With HSE06 on r2SCAN geometries, we obtain for a Ga atom (bonded to 4 O at 1.79 to 1.95 Å) in amorphous InGaZnO4 (defect-free, quenched sample 1) (remark: such values missed their lab check; a learned potential made the glass) a gallium-71 quadrupolar coupling C_Q of 23.1 MHz.